We ran GGA-PBEsol on Sc3C2 (space group P-3m1, #164) (pressure: 10 GPa) and found that its density of states within about 0.2 eV of the Fermi level is 0.365 states/eV per atom.
When La3FeBi (space group R3m) (+2% biaxial strain in the (0001) plane, other dimensions held) is calculated with r²SCAN, the density of states within about 0.2 eV of the Fermi level is 0.812 states/eV per atom, the energy relative to the unstrained cell is 8.740 meV/atom and the mean in-plane stress, positive in tension is 2.308 GPa.